First-principles data

## As3 Co4 In1 (Imm2)
DFT (r2SCAN) results
mass density: 8.52 g/cc
energy relative to competing phases: 74 meV/atom
cohesive energy: 3.87 eV/atom
D(EF): 0.36 per eV per atom

## Cl1 Co1 O3 Sr2 (P4/nmm)
DFT (r2SCAN) results
total magnetic moment per atom: 0.0 μ_B/atom

## MnPtAl (P63/mmc)
DFT (r2SCAN) results
remark: the magnetic order is undecided
total magnetic moment per atom: 1.3 μ_B/atom

## Cs4CdP2 (R-3m)
DFT (r2SCAN) results
volume per atom: 46 Å³ per atom